Computed values

Task: estimate the PBEsol result for Cd3ZnBe2Te6 (space group P1).
Answer: bulk modulus 48 GPa